Calculated properties

crystal	symmetry	case	method	remark	substitutional energy [eV]
ordered In0.375Al0.625P	No. 8	Ge atom occupying an Al lattice site (site 4 of 5), 1 in 10	DFT (LDA)	doubtful: it includes the strain energy of another functional's geometry	1.87